First-principles data

[vdW-DF-cx] Ti3SnO4 (space group Imm2) (remark: doubtful: it includes the strain energy of another functional's geometry): heat of formation = -2.30 eV atom⁻¹
[r2SCAN] BSb, 2D slab: CBM depth below vacuum = 4.21 eV